First-principles data

Crystal, System, Functional, Intramolecular H–H bond length of the adsorbed species [Å]
H2 on NH/Mo(110) at a precoverage of 12.5 NH/nm², A = 1.12 nm², rev-vdW-DF2, 0.76